We ran HSE06 on r2SCAN geometries on 4H-SiC (P63mc) with Sn on 6.25% of the C sites (3.0×10²¹ cm⁻³) (periodic array of neutral dopants, site beside 4 Si (hexagonal), at the undoped r2SCAN lattice, site symmetry 3m, no spin-orbit coupling) (remark: not checked against measurements; another form is close in energy, and other methods may prefer it; the doped cell is a semimetal) and found that its calculated mean energy of the fourth-lowest impurity band in the gap (above the valence band edge) is 2.96 eV, its calculated bottom of the fourth-lowest impurity band in the gap (above the valence band edge) is 2.63 eV, its calculated top of the fourth-lowest impurity band in the gap (above the valence band edge) is 3.47 eV, its filling of the fourth-lowest impurity band in the gap is 11 %, its share on Sn of the fourth-lowest impurity band in the gap is 36 % and its share on Sn's neighbors of the fourth-lowest impurity band in the gap is 24 %.